First-principles data

crystal  symmetry  system  functional  remark  result
intermetallic MoAu4  C2/m  -  r2SCAN+SOC  -  computed VBM–CBM gap 0.00 eV
intermetallic CdZr2Mo  P4/mmm  -  TM  -  ΔEf -0.11 eV per atom
intermetallic Ta16AgAu  C2/m  -  PET-MAD-S 1.6 (machine-learned potential)  -  ΔEf 0.01 eV per atom
GaAlSTeSe  P1  P1 order with 43% unlike pairs  HSE06  -  computed VBM–CBM gap 2.85 eV
chalcopyrite copper aluminum diselenide  -  [001] axis strained uniaxially by +0.5%  PBEsol  -  conduction-band effective mass 0.11 m_e
rubidium cobalt fluoride Rb2CoF4  I4/mmm  ferromagnetic order  LDA  -  DOS within ~0.4 eV of EF 0.530 states/eV per atom; spin polarisation in the vicinity of the Fermi level -97.96 %; highest spin magnetic moment among all atomic sites 2.649 μ_B
Na2YSbO4  P2/m  -  optB88-vdW  -  mh* (harmonic average over directions) 0.975 m_e
RbMgAuTe2  Cmme  -  MS2  -  computed VBM–CBM gap 2.30 eV
La2TiZnAs2O2  P-4m2  -  AM05  -  DOS within ~0.2 eV of EF 0.550 states/eV per atom
niobium tungsten boride NbWB2  P1  ordered P1 structure with 60% unlike-atom pairs  PBEsol  doubtful: it relaxed to a cell whose proportions differ from the given one's by over 8%  volume 10.7 Å^3/atom
GaSF  P3m1  at 1 GPa  G0W0+BSE  -  index of refraction n at a wavelength of 589 nm accounting for electron-hole attraction 2.083
intermetallic Hf7Ni6  R-3m  -  optPBE-vdW  -  DOS within ~0.4 eV of EF 1.006 states/eV per atom
intermetallic Fe5Co2Ni  I4/mmm  biaxial ε∥ = +2%, (001) plane  PET-OMat-S (machine-learned potential)  -  volume 11.7 Å^3/atom
intermetallic Au8Li  I4/mmm  -  MACE-MPA-0 (machine-learned potential)  -  G_VRH 22.44 GPa; Hill-averaged Young's modulus 63.34 GPa; C11 154.3 GPa; C12 95.32 GPa; C13 110.0 GPa; C33 135.9 GPa
CaNi2AlSi  I-4m2  on the lattice of CaNi2AlGa  AM05  -  DOS within ~0.2 eV of EF 0.585 states/eV per atom
Sb2SnTeSe4  P1  -  evGW0@r2SCAN  -  computed VBM–CBM gap 1.71 eV
intermetallic NbAl2  P6_422  -  HSE06  -  DOS within ~0.2 eV of EF 0.518 states/eV per atom
sodium platinum sulfide Na2PtS2  Immm  [010] axis strained uniaxially by +1.6%  r²SCAN  -  mh* (harmonic average over directions) 1.146 m_e; E_strain 1.124 meV atom⁻¹; tension-positive uniaxial stress 1.204 GPa
Rb2Cd2AsBi  P4mm  -  LAK  doubtful: it includes the strain energy of another functional's geometry  ΔEf -0.44 eV per atom
GaB3N4  Imm2  at 4 GPa  r2SCAN+D4  doubtful  mh* (harmonic average over directions) 0.739 m_e
beryllium mercury sulfide BeHg4S5  P3m1  -  r²SCAN  doubtful  ΔEf -0.30 eV per atom
Sc4S2SeTe3  Imm2  -  MACE-MPA-0 (machine-learned potential)  without LO-TO splitting  highest phonon wavenumber at q = 0 (without LO–TO splitting) 281 1/cm
infinite-layer LaNiO2  -  [001] axis strained uniaxially by +2.4%  PBEsol+SOC  -  magnetic moment 0.03 μ_B/atom
molybdenum platinum selenide MoPt2Se6  C2/m  -  LDA  -  DOS within ~0.2 eV of EF 0.499 states/eV per atom; spin polarisation in the vicinity of the Fermi level 14.52 %; highest spin magnetic moment among all atomic sites 1.165 μ_B
intermetallic Sr2In6Sn  P-3m1  -  MACE-MPA-0 (machine-learned potential)  -  ΔEf -0.31 eV per atom
intermetallic AgAuNiSn  P3m1  external pressure of 2.5 GPa  HSE06  -  DOS within ~0.2 eV of EF 0.260 states/eV per atom; average vF 5.794 10⁵ m/s
magnesium hafnium zirconium nitride Mg2HfZrN4  P2/m  -  TASK  -  computed VBM–CBM gap 1.91 eV
Mg4Te2I3Br  Cm  -  HSE06+D3(BJ)  -  computed minimum vertical band gap 2.241 eV; mh* (harmonic average over directions) 0.398 m_e; G_VRH 16.50 GPa; Hill-averaged Young's modulus 41.31 GPa; Poisson's ratio νH in the Hill approximation 0.252
yttrium titanium oxide Y3TiO6  R3  -  HSE06  doubtful: it includes the strain energy of another functional's geometry  ΔEf -3.51 eV per atom
β-tellurium dioxide  Pbca  -  rev-vdW-DF2  doubtful  mh* (harmonic average over directions) 0.930 m_e
intermetallic HfMnIrRh  F-43m  -  PET-OMat-S (machine-learned potential)  -  lowest zone-center optical phonon frequency (negative if imaginary) 138.9 1/cm
RbAs4N3O6  P6/mmm  -  MACE-MPA-0 (machine-learned potential)  doubtful: it includes the strain energy of another functional's geometry  ΔEf -1.04 eV per atom